At the DFT-HSE06 level, AgIn (space group P1̄) (remark: doubtful: it includes the strain energy of another functional's geometry) shows a heat of formation of 0.0 eV per atom.